DFT results

Within HSE06, Sn4Se7S (space group R3m) (remark: doubtful: it includes the strain energy of another functional's geometry) is found to have a mixing energy relative to SnSe$_2$ and SnS$_2$ in the R$\bar{3}$m structure of 3.114 meV per atom.